crystal  functional  lattice parameter a [Å]  observed
Heusler Co2FeGa  PBE  5.722  a = 5.737 Å (298 K)